Computed values

Q: What does r2SCAN+rVV10 give for the reaction H2 → H* + H* (on the surface's metal atoms) on (110) face of tungsten with a half monolayer of atomic oxygen adsorbed in threefold hollow positions (2×1 periodicity) (in-plane cell area 1.13 nm²)?
A: The Bader atomic charge of the W atom taking part in the reaction, at the transition state is 0.42 e.